Calculated properties

[ωB97M-V/SMD//B3LYP-D4] transition state for aqueous cleavage of the Sn-O bond in the Sn(OH)2F-OSn(OH)3 cluster model of SnO2 by OH⁻, 3 further explicit waters, etchant at 1 mol/L, hydrolysis; at this point: Sn-O breaks: WBI of the Sn–O bond to the leaving group = 0.05